1. chalcopyrite CdSnSb2, (110) face, 18.4 Å thick: r²SCAN ionization energy 4.7 eV
2. ordered CdSe0.5Te0.5 in #129, (100) face, 4.2 Å thick: GGA-PBEsol ionization energy 4.7 eV
3. Ga5P2As2Sb in C2, (100) surface, 8.9 Å film: HISS ionization energy 5.2 eV
4. ordered Mg0.4Cd0.6Te in #119, (100) face, 4.6 Å thick: r²SCAN ionization energy 5.8 eV
5. LiBaP in #187, (11-20) face, 13.1 Å thick: WC ionization energy 2.2 eV
6. tetragonal double perovskite Cs2AgAuCl6, (100) face, 10.8 Å thick: HSE ionization energy 7.0 eV
7. BNbO4 in #216, (110) face, 5.4 Å thick: vdW-DF2 ionization energy 5.9 eV
8. Cd4ZnTe5 in I-4, (100) surface, 10.1 Å film: N12-SX ionization energy 5.4 eV
9. Zr2N2Te in P63/mmc, (11-20) surface, 5.5 Å film: r²SCAN+SOC ionization energy 5.7 eV
10. ordered Bi2S2.5Se0.5 in #12, (010) face, 6.1 Å thick: GGA-PBEsol ionization energy 5.3 eV
11. ordered Ga0.5Al0.5Cl2 in #14, (001) face, 14.1 Å thick: DFT-LDA ionization energy 7.3 eV
12. LaO3 in #63, (001) face, 8.3 Å thick: HSE ionization energy 5.3 eV
13. LaFI2, sheet: HSE ionization energy 7.2 eV
14. Y2OS2 in #14, (001) face, 13.4 Å thick: DFT-LDA ionization energy 6.2 eV
15. BaBePH in #156, (11-20) face, 9.9 Å thick: vdW-DF3-opt1 ionization energy 3.8 eV
16. BaMgF4 in #63, (010) face, 14.4 Å thick: HISS+SOC ionization energy 10.6 eV
17. NaCa3Bi2H in Immm, (100) surface, 4.6 Å film: HSE ionization energy 3.3 eV
18. La2Zr2O5Te2 in I4/mmm, (101) surface, 8.1 Å film: r²SCAN+D3(BJ)-ATM ionization energy 3.5 eV
19. SnSSe in F-43m, (110) surface, 9.4 Å film: r²SCAN ionization energy 5.8 eV
20. ilmenite-type SnTiO3, sheet, 2 monolayers: optPBE-vdW ionization energy 5.1 eV
21. ScPb2BiO6 in P21/c, (010) surface, 8.8 Å film: GGA-PBEsol ionization energy 5.7 eV
22. Li2TlCl3 in #71, (010) face, 10.2 Å thick: vdW-DF-C09 ionization energy 6.5 eV
23. NaCdSbS3 in #15, (001) face, 16.5 Å thick: HSE ionization energy 5.4 eV
24. ordered GeS0.5Te0.5 in #160, (11-20) face, 8.0 Å thick: revTPSS ionization energy 4.8 eV